Simulation summary

formula, space group, method, V/N [A^3/atom]
rhombohedral H6O6PbRb2, "R-3, #148", r2SCAN meta-GGA, 12